First-principles data

6H-ZnS (P63mc), (10-10) surface, 4.4 Å film by PET-OMat-S (machine-learned potential) → surface energy 0.73 J m-2
rock-salt ZnO (Fm-3m), (001) surface, 12.8 Å film by GGA-PBEsol → surface energy 0.75 J m-2
IrSbS (100) (Pmn2_1), 5.8 Å slab by DFT-LDA → surface energy 1.71 J m-2
hafnium zirconate (HfZrO4) (P2_1/c), (001) facet, 10.7 Å slab by PET-OMat-S (machine-learned potential) → surface energy 1.29 J m-2
WMoSi4 (100) (C2/m), 15.6 Å slab by GGA-PBE (remark: doubtful: it includes the strain energy of another functional's geometry) → surface energy 2.54 J m-2
WMoN2 (Imm2), (100) surface, 5.7 Å film by optB88-vdW (remark: doubtful: it includes the strain energy of another functional's geometry) → surface energy 2.15 J m-2
Ir2Pd3 (001) (Immm), 13.6 Å slab by vdW-DF-cx (remark: doubtful: it includes the strain energy of another functional's geometry) → surface energy 2.37 J m-2
Zn2C (001) (P4_2/mnm), 8.2 Å slab by PBEsol+D3(BJ) (remark: doubtful: it includes the strain energy of another functional's geometry) → surface energy 2.02 J m-2
HfZr2N3 (10-10) (P-3m1), 5.5 Å slab by PET-OMat-S (machine-learned potential) → surface energy 2.35 J m-2
Ti2Ga (11-20) (P6_3/mmc), 9.0 Å slab by LDA (VWN) (remark: doubtful: it includes the strain energy of another functional's geometry) → surface energy 2.12 J m-2
ZrNb2CN2 (010) (Immm), 4.5 Å slab by MACE-MPA-0 (machine-learned potential) → surface energy 1.60 J m-2
ScLuO3 (001) (C2/m), 11.7 Å slab by GGA-PBEsol → surface energy 1.01 J m-2
Ga2AlSb3 (110) (C222_1), 17.4 Å slab by r2SCAN+D3(BJ)-ATM (remark: doubtful: it includes the strain energy of another functional's geometry) → surface energy 1.07 J m-2
TiNbC2 (P4/mmm), (110) surface, 6.6 Å film by SevenNet-l3i5 (machine-learned potential) → surface energy 1.92 J m-2
Li2TaNbN4 (010) (C2/m), 4.6 Å slab by MACE-MPA-0 (machine-learned potential) → surface energy 2.03 J m-2
indium monoiodide (InI) (Cmcm), (001) facet, 14.1 Å slab by PET-OMAD-S (machine-learned potential) → surface energy 0.18 J m-2
K3Na2Cl5 (100) (Immm), 8.3 Å slab by DFT-LDA (remark: doubtful: it includes the strain energy of another functional's geometry) → surface energy 0.43 J m-2
FeB-type titanium monosilicide (010), 3.6 Å slab by PW91 (remark: doubtful: it includes the strain energy of another functional's geometry) → surface energy 1.98 J m-2
SnSiO4 (110) (C222_1), 15.3 Å slab by GGA-PBEsol → surface energy 0.51 J m-2
tetragonal hafnium dioxide (100), 8.8 Å slab by GGA-PBE (remark: doubtful: it includes the strain energy of another functional's geometry) → surface energy 1.50 J m-2
zinc germanium dinitride (ZnGeN2) (R3m), (11-20) facet, 6.4 Å slab by PET-OMat-S+D3(BJ) (machine-learned potential) → surface energy 1.52 J m-2
Hf4CN3 (11-20) (R-3m), 4.8 Å slab by revPBE (remark: doubtful: it includes the strain energy of another functional's geometry) → surface energy 3.02 J m-2
Ga3AlAs4 (11-20) (R3m), 6.0 Å slab by DFT-LDA (remark: doubtful: it includes the strain energy of another functional's geometry) → surface energy 0.88 J m-2
cubic palladium diselenide (100), 12.4 Å slab by PET-OMat-S (machine-learned potential) → surface energy 0.20 J m-2
niobium mononitride (NbN) (I4_1md), (110) facet, 6.2 Å slab by PET-OMat-S (machine-learned potential) → surface energy 2.58 J m-2
Li2AuGa (110) (F-43m), 4.4 Å slab by DFT-LDA (remark: doubtful: it includes the strain energy of another functional's geometry) → surface energy 0.84 J m-2
PtNiGeSi (010) (P2_1/m), 5.4 Å slab by GGA-PBEsol (remark: doubtful: it includes the strain energy of another functional's geometry) → surface energy 1.60 J m-2
Ni3Cu2Al5 (P4/mmm), (110) surface, 4.1 Å film by PET-OMat-S (machine-learned potential) → surface energy 1.35 J m-2
hexagonal lanthanum(III) oxide (0001) (P-3m1), 12.4 Å slab by PBE+D3(BJ) (remark: doubtful: it includes the strain energy of another functional's geometry) → surface energy 0.97 J m-2
karrooite (magnesium dititanate), (010) facet, 9.8 Å slab by GGA-PBE → surface energy 1.11 J m-2
CoCu (11-20) (P-6m2), 7.4 Å slab by GGA-PBEsol → surface energy 2.32 J m-2
PtCuAl4 (100) (I422), 12.3 Å slab by MS2 (remark: doubtful: it includes the strain energy of another functional's geometry) → surface energy 1.61 J m-2